Simulation summary

crystal  symmetry  functional  result
Sc3ZrN3  I-43m  HSE06  computed energy gap 0.00 eV
RaCd2P2  P-3m1, No. 164  HSE06  computed minimum direct energy gap 1.24 eV; computed electronic band gap E_g with SOC included 1.20 eV; computed SOC-corrected minimum direct gap 1.20 eV